Simulation summary

With optB88-vdW//rev-vdW-DF2, we obtain for CO2* → CO* + O* on Ru(10-11) (remark: not checked against measurements) a reaction energy at infinite separation of the adsorbed species of -1.27 eV.
With rev-vdW-DF2//r²SCAN+rVV10, we obtain for the reaction MoO2Cl2 → MoOCl2* + O* at a full inhibitor layer of trichloro(propyl)silane (bound by Si(nPr)Cl3 → SiC3H7* + 3 Cl*; 2.0 per nm²) on bare Mo(110) (1.54 nm² cell) (remark: not checked against measurements; the inhibitors move aside, over an unknown barrier) a ΔE_rxn (separated reactants → adsorbed products) of -1.33 eV.